{"compound": "InGa2Al2B3P8", "space_group": "No. 3", "method": "MS2", "formation energy referenced to the P222 phases of Ga3Al2B3P8 and In3Al2B3P8 [meV atom⁻¹]": 4.979}